Simulation summary

hexagonal Ti₃SiC₂ (space group P6₃/mmc), H interstitial migration / r2SCAN meta-GGA (remark: not checked against measurements) / diffusion barrier in the (001) plane without zero-point correction: 0.39 eV / energy barrier to diffusion parallel to the (001) plane including zero-point vibrational energy: 0.39 eV
hexagonal NbSi₂ (space group P6₂22), B interstitial migration / r2SCAN+rVV10 on rescaled r2SCAN geometries (remark: not checked against measurements; by separate channels that join only at a higher energy) / diffusion barrier in the (001) plane without zero-point correction: 2.25 eV / diffusion barrier in the (001) plane with r2SCAN zero-point correction: 2.22 eV
hexagonal VSi₂ (space group P6₂22), O interstitial migration / r2SCAN meta-GGA (remark: not checked against measurements; a lower path may have been missed; by separate channels that join only at a higher energy) / diffusion barrier in the (001) plane without zero-point correction: 0.42 eV / energy barrier to diffusion parallel to the (001) plane including zero-point vibrational energy: 0.39 eV
Ta2N (space group P-31m), C migration by the interstitial mechanism, at rest C takes a site of N and pushes that atom out / RPBE on rescaled r2SCAN geometries (remark: not checked against measurements; the lowest interstitial has a host atom off its site, which may take a high barrier to reach; in the undisturbed crystal it would dissolve less, bind to vacancies more strongly and perhaps move faster; reaching this path from the most stable site may cost more) / diffusion barrier in the (001) plane without zero-point correction: 3.08 eV / diffusion barrier in the (001) plane with r2SCAN zero-point correction: 3.04 eV